We ran PBEsol on Ba2Mn2Ni2Sb3As (space group C2) (remark: doubtful: the cell and its end members may not have kept one structure) and found that its mixing energy relative to BaMnNiAs2 and BaMnNiSb2 in the I-4m2 structure is 4.853 meV atom⁻¹.